## Sc2CF2 (P-3m1)
diffusion Monte Carlo on cohesion (with LDA's fixed nodes) results
DMC cohesive energy: 6.02 eV/atom

## Ti15MnC13 (R3m)
r²SCAN results
formation energy from the elements: -0.90 eV/atom

## BeCN2 (P21/c)
r²SCAN results
V/N: 7.5 Å3/atom

## GaNbTe3 (P-3)
r²SCAN+rVV10 results
mass density: 6.21 g cm⁻³
energy relative to the most stable decomposition products: 41 meV atom⁻¹
energy of cohesion: 3.92 eV/atom
density of states at the Fermi level: 0.42 per eV per atom

## ZnAu3GaSe4 (Cm)
r²SCAN+rVV10 results
formation energy from the elements: -0.35 eV/atom

## Al2SnSi2 (P3)
r²SCAN results
net magnetic moment μ: 0.00 μB/atom

## CoTa2O7 (P-1)
r²SCAN+U+rVV10 results
formation energy from the elements: -2.44 eV/atom

## LiAgSn2F10·2H2O (P1)
r²SCAN results
theoretical E_gap: 2.70 eV

## CuAu2TiSe4 (P21/m)
r²SCAN+rVV10 results
V/N: 20.8 Å3/atom

## MgSn2Sb2 (R-3m), (01-18) surface
r²SCAN+rVV10 results
work function Φ: 4.28 eV

## N2S3Cl2 (P21)
r²SCAN+rVV10 results
net magnetic moment μ: 0.00 μB/atom

## CaCr6Sn (Pmma)
r²SCAN results
theoretical smallest valence-to-conduction band separation at the same k-point: 0.12 eV

## LaZrO2 (P3)
r²SCAN results
mass density: 6.45 g cm⁻³
energy relative to the most stable decomposition products: 155 meV atom⁻¹
energy of cohesion: 6.72 eV/atom
density of states at the Fermi level: 0.27 per eV per atom

## Al2SiSe(110) surface (I-42d)
r²SCAN results
E_surf: 0.78 J m⁻²

## Ca3CSe (P63mc)
r²SCAN results
formation energy from the elements: -0.97 eV/atom

## CsInTe2 (I4/mcm)
r²SCAN+rVV10 results
mass density: 5.38 g cm⁻³
energy relative to the most stable decomposition products: -71 meV atom⁻¹
energy of cohesion: 3.03 eV/atom